Computed values

At the r2SCAN+SOC level, a (100) slab of tetragonal Zr8Au (I4/mmm) (14.3 Å slab) (remark: doubtful: it includes the strain energy of another functional's geometry) shows a surface energy of 1.80 J/m2. At the HSEsol level, the (010) surface of Li2TiO3 (C2/c) (8.6 Å film) shows an electron affinity of 3.78 eV.